Within HSE06 (relaxed in HSE06), an H-occupied O vacancy in amorphous In-Y oxide with In:Y = 5:1 (average over sites) (remark: a learned potential made the glass; not checked against measurements) is found to have a H incorporation energy per atom in the vacancy, referenced to H2 gas, charge +2 when empty and +1 when filled, Fermi level at the CBM (negative is favorable) of -0.14 eV.